Within r²SCAN, chromium at the coincidence-lattice interface of molybdenum (110) with the titanium-terminated (111) face of TiN (ground-state solute site, one solute per 0.98 nm² of interface, lattice-matched at 14:13 surface cells with a 0.8° twist, TiN strained by 0.2% and -2.7%) (remark: an idealized interface, with no sites tried inside the TiN) is found to have a nearest Mo neighbor distance of the Cr solute of 2.66 Å, a nearest Ti neighbor distance of the Cr solute of 2.73 Å, a nearest N neighbor distance of the Cr solute of 3.62 Å, a Bader partial charge of the Cr impurity atom of 0.04 e, an on-site moment of the Cr solute by Hirshfeld population analysis of 1.99 Bohr magnetons and a Voronoi volume of the Cr solute of 15.9 Å³.